We ran rev-vdW-DF2 on Si3H8(ads) → SiH3SiH2(ads) + SiH3(ads) on mixed-terminated (Ni/Si) NiSi(111) (remark: this method missed its lab check) and found that its activation barrier relative to the adsorbed reactant is 0.53 eV and its transition-state level on the energy profile, with the gas-phase reactant as zero is -0.07 eV.
We ran DD-RSH-CAM on Au_Ti in anatase TiO2 (remark: this charge state isn't settled) and found that its shortest Au–O bond length, q = +3 is 1.95 Å, its off-center distance of the Au dopant, charge state +3 is 0.15 Å, its shortest Au–O bond length, q = +2 is 1.93 Å and its off-center distance of the Au dopant, charge state +2 is 0.02 Å.
We ran transition-state theory on r²SCAN+rVV10 with PBEsol's prefactor on a single Zr adatom on the Zr(0001) surface (remark: this method missed its lab check on barriers; the slab's magnetism may be an artefact) and found that its single-path hopping rate in the most favourable direction at 25 °C is 6.7e+10 s⁻¹.
When the reaction Ru(C2H5)Cp(CO)2(g) + 16 N2O(g) → Ru(s) + 9 CO2(g) + 5 H2(g) + 16 N2(g) is calculated with CCSD(T) with measured sublimation enthalpies, the ΔrH(298 K) is -48.49 eV.
When orthorhombic Nb2B3 (#63) is calculated with rev-vdW-DF2 (remark: not checked against measurements), the enthalpy of formation is -0.78 eV/atom.
When an O atom (bonded to 4 In; 3.05 Å from the defect) at an O vacancy (charge +2; the missing O was bonded to 3 In; nearest metals In at 2.5 Å, In at 2.7 Å, In at 2.8 Å, In at 2.9 Å and In at 3.6 Å) in amorphous In2O3 is calculated with LAK on r²SCAN geometries (remark: such values missed their lab check; a learned potential made the glass), the ¹⁷O quadrupole coupling C_Q (eQV_zz/h) is -1.21 MHz.
When the etch step HBr(g) → Br (on 1 Hf) + H (on 1 O) (HBr splitting its H-Br bond, starting over Hf and O) on amorphous HfO2 (6.7 F nm⁻²) (1.19 nm² supercell) is calculated with ωB97M-V//r²SCAN+rVV10 (remark: not checked against measurements; one patch of a glass that a learned potential made; the surface is metastable, as it has a lower form), the E_ads before reaction (negative = bound) is -0.59 eV and the reaction energy referenced to the separated reactants is -1.13 eV.
We ran ωB97M-V//ωB97X-D3(BJ) on the gas-phase dissociative electron attachment e⁻ + N(OH) → N + OH⁻ (remark: not checked against measurements) and found that its thermochemical reaction threshold ΔE(0 K) is 1.44 eV.
We ran HSE06 on r²SCAN+rVV10 geometries on rutile TiO2 with 1 Ge for Ti in 8 formula units ((110) film clamped to the lattice of SnO2, space group P1) (remark: not checked against measurements; for one orientation of the dopants) and found that its calculated bandgap energy is 3.49 eV.
When AlCpCl2 adsorbed on Al-terminated RuAl(100) is calculated with r²SCAN+rVV10//rev-vdW-DF2 (remark: the same calculation in rev-vdW-DF2 missed its lab check), the adsorption energy (negative values indicate binding) is -2.42 eV and the energy of formation from Al(s), CH4(g), HCl(g) and H2(g) is 1.80 eV.
We ran r²SCAN on hcp Os (11-21)[1-100] symmetric tilt grain boundary (remark: not checked against measurements) and found that its work of separation relative to the crystal's relaxed free surfaces is 7.22 J m⁻² and its bulk W_sep on the GB planes is 8.53 J m⁻².
We ran HISS on low-density amorphous InGaZnO4 (mass density 5.53 g/cm³) containing an O_i defect (remark: a learned potential made the glass; not checked against measurements, and a related check on crystals missed) and found that its σ of ε(0/-2) over sites is 0.32 eV and its intersite standard deviation of the height of the (0/-2) level above the top of the valence band is 0.38 eV.
We ran r²SCAN on a Zn atom (bonded to 4 O; 3.92 Å from the defect) at an O vacancy (charge 0; the missing O was bonded to 3 In and 1 Zn; nearest metals Zn at 1.6 Å, In at 2.0 Å, In at 2.2 Å, In at 2.4 Å and In at 3.6 Å) in amorphous phase of In-Ga-Zn-O with 5:1:3 cation stoichiometry (remark: not checked against measurements; a learned potential made the glass; it may ionize in a larger cell; with the core hole its sign may differ) and found that its Zn 1s binding energy shift without final-state effects, relative to the Zn average in the defect-free film is 0.26 eV and its initial-state Zn 1s core-level shift (CLS) from the same atom's binding energy in the pristine structure is 0.16 eV.
When CH3CH(CH3)NCHCH3* → CH3CH(CH3)NCCH3* + H* on Al/Ni-terminated NiAl(110) is calculated with r²SCAN+rVV10//rev-vdW-DF2 (remark: not checked against measurements), the reaction energy with each species adsorbed separately is -0.35 eV.
We ran ωB97M-V//ωB97X-D3(BJ) on the gas-phase dissociative electron attachment e⁻ + SiF2(OSiMe3) → SiF2 + OSiMe3⁻ (remark: not checked against measurements) and found that its thermochemical reaction threshold ΔE(0 K) is 0.59 eV.
We ran HSE06 on r²SCAN+rVV10 geometries on wurtzite-structure AlN with 50% of its cation sites occupied by Sc ((0001) layer under equibiaxial strain of 0%, one Al24Sc24N48 special quasi-random cell, domain-wall-free polarity inversion through the h-BN-like layered structure) and found that its calculated bandgap energy (at the transition state) is 2.03 eV.
When dissociative ionization of gaseous InCl(NH3) into In(NH3) + Cl⁺ + 2 e⁻ by electron impact is calculated with CCSD(T)//ωB97X-D3(BJ) (remark: not checked against measurements), the thermochemical reaction threshold ΔE(0 K) is 17.43 eV.
We ran rev-vdW-DF2 on the reaction TaCp(CO)* → Ta(CO)* + (Cp)* on Al-terminated Al3Ta(110) (remark: this method puts whole depositions too far uphill) and found that its reaction energy with each species adsorbed separately is 1.98 eV.
When Cl on O's site in amorphous In-Ga-Zn oxide (In:Ga:Zn = 2:3:1) (mean over sites, Fermi level at the conduction band minimum, against ½Cl2 and ½O2) is calculated with r²SCAN (remark: a learned potential made the glass; not checked against measurements), the E_form, charge state +1 is 1.91 eV.
We ran LC-ωPBE-D3(BJ)/SMD//B3LYP-D4 on the aqueous cleavage of the Si-Cl bond of SiH(SiH3)2-Cl (a cluster model of silicon after a halogen's etch) by water (3 further explicit waters, in pure water, associative path) (remark: this method missed its lab check; no saddle was found, so a constrained structure stands in for it) and found that its ΔG of TS1 for Si-O bond formation at 25 °C with respect to the separate reactants is 27.7 kJ mol⁻¹.
We ran r²SCAN+rVV10 on bis(ethylcyclopentadienyl)ruthenium adsorbed on a full inhibitor layer of butylamine (bound by BuNH2 → C4H11N*; 1.7 per nm²) on amorphous Si3N4 with surface densities of 4.3 NH2 and 4.3 NH per nm² (surface cell area 1.16 nm²) (remark: not checked against measurements; one patch of a glass that a learned potential made; the reference layer relaxed to a lower form; the slab has a lower form) and found that its molecular ΔE_ads (negative for binding) is -1.11 eV.
When the ligand transfer F* + SiHCl(CH3)2 → Cl* + SiHF(CH3)2, which hands Cl to a top Si atom (originally bonded to 3 O and 1 F) on crystalline SiO2 in the α-cristobalite form, (101) face, with 4.9 F atoms/nm² (1.63 nm² supercell) is calculated with HSE06-D3(BJ)//r²SCAN+rVV10 (remark: r2SCAN+rVV10 missed its lab check on barriers), the E(TS) − E(adsorbed state) is 1.92 eV, the transition-state energy relative to the separated reactants is 1.47 eV, the reverse barrier from the adsorbed products is 1.66 eV and the max_(i<j) (Ej − Ei) along the reaction path, including desorption is 1.92 eV.
We ran rev-vdW-DF2 on Al(Me-amd)(CH3)2 surface species on Al/Sc-terminated Al3Sc(111) (Me-amd: N,N'-dimethylacetamidinate) and found that its nearest-neighbor distance from adsorbate Al to surface Al is 2.85 Å, its minimum adsorbate–surface Al–Sc distance is 3.06 Å, its minimum adsorbate–surface N–Sc distance is 2.40 Å, its minimum adsorbate–surface N–Al distance is 2.00 Å, its d_max(Al-C) within the adsorbate is 2.00 Å and its d_Al–N of the adsorbed species is 2.06 Å.
We ran HSE06 on r²SCAN geometries on an In atom (neighbours O at 2.06, 2.09, 2.16, 2.22 and 2.28 Å; nearest metal Zn at 3.01 Å; 4.7 Å from the defect) at an O vacancy (charge +1; the missing O was bonded to 2 Ga and 1 Zn; nearest metals Ga at 1.9 Å, Zn at 2.0 Å, Ga at 2.2 Å, Ga at 3.7 Å and Zn at 3.9 Å) in amorphous In-Ga-Zn oxide (In:Ga:Zn = 1:3:2) (remark: a learned potential made the glass; this form is never the stable one in HSE06) and found that its site-projected s spin magnetisation (PAW sphere) is 0.001 electrons, its on-site p spin magnetisation within the PAW radius is 0.001 electrons and its on-site d spin population (PAW sphere) is 0.001 electrons.
We ran ωB97M-V/SMD//B3LYP-D4 with no outer waters and a literature proton hydration energy on the aqueous half-reaction [Pd(OH)4(H2O)2] + 2 e⁻ ⇌ [Pd(OH)4]²⁻ + 2 H2O (remark: this method missed its lab check; the method's mean absolute error on like measurements is 0.49 V) and found that its E° vs SHE is 1.02 V.
When the gas-phase dissociative electron attachment e⁻ + SnF4(py) → SnF3(py)⁻ (as loosely held pieces) + F (py: pyridine) is calculated with ωB97M-V//ωB97X-D3(BJ) (remark: not checked against measurements), the thermochemical reaction threshold ΔE(0 K) is 1.19 eV.
When As on B's site in BN (F-43m) (charge +2, no free-carrier scattering, 1e20 defects/cm³) is calculated with r²SCAN + T-matrix and Boltzmann transport (remark: this method missed its lab check on dopants that give free carriers), the lattice thermal conductivity κL at 300 K in the mass-only approximation for defect scattering is 353 W/m·K.
When the reaction 2 Ir(C2H4)2Cp(g) + 9 AlH3(N(CH3)3)(g) → Ir2Al9(s) + 2 CpH(g) + 9 N(CH3)3(g) + 4 C2H4(g) + 25/2 H2(g) is calculated with optB88-vdW//rev-vdW-DF2 (remark: this method missed its lab check, putting depositions too far uphill), the reaction energy (electronic) is -4.37 eV, the Gibbs free energy of reaction at 200 °C and 1 bar partial pressure of each gas is -14.93 eV, the Gibbs free energy of reaction at 300 °C and 1 bar partial pressure of each gas is -16.99 eV and the Gibbs free energy of reaction at 400 °C and 1 bar partial pressure of each gas is -19.06 eV.
When the aqueous reaction CH3C(O)OOH + Si(OH)3(CH2SiH3) → CH3COOH + Si(OH)3(OCH2SiH3) (undissociated molecules at 1 mol/L in pure water, no explicit solvent) is calculated with ωB97M-V/C-PCM//B3LYP-D4 (remark: checked against only a few measurements), the ΔG_rxn at 25 °C is -310.1 kJ mol⁻¹.
When polar orthorhombic (space group No. 29) HfO2 with Sc on 6.25% of cation sites, compensating V_O on 1.56% and uncompensated V_O on 3.12% of O sites (zero stress, single Hf30Sc2O61 SQS, single domain, axis 1 ∥ long axis, axis 3 ∥ P (fluorite reference)) is calculated with r²SCAN+rVV10 (remark: not checked against measurements), the stiffness matrix element C44 is 89 GPa, the stiffness matrix element C55 is 89 GPa and the stiffness matrix element C66 is 124 GPa.
We ran ωB97M-V//ωB97X-D3(BJ) on gaseous Mo(NtBu)2(OH)2 (name: bis(tert-butylimido)dihydroxomolybdenum) and found that its Mo 4d contribution to the orbital occupied by the extra electron at the optimized anion geometry is 66 %, its N 2p contribution to the orbital occupied by the extra electron at the optimized anion geometry is 9 %, its Mo 5s contribution to the orbital occupied by the extra electron at the optimized anion geometry is 7 %, its O 2p contribution to the orbital occupied by the extra electron at the optimized anion geometry is 7 %, its added-electron orbital character not attributable to occupied free-atom shells (geometry-optimized anion) is 4 % and its r_rms (added-electron orbital, anion at its optimized geometry) is 1.6 Å.
When orthorhombic YNi4Si (#65) (geometry optimized at the r²SCAN level, axis convention c < a < b) is calculated with r²SCAN + spin-orbit coupling + Boltzmann transport with a constant mean free path (remark: the same calculation in r2SCAN missed its lab check), the Hall carrier concentration nH at 295 K (from the magnitude of the mean RH) is 28.8 ×10²² cm⁻³ and the Hall mobility μH at 295 K per nanometer of mean free path is 0.193 cm²/Vs.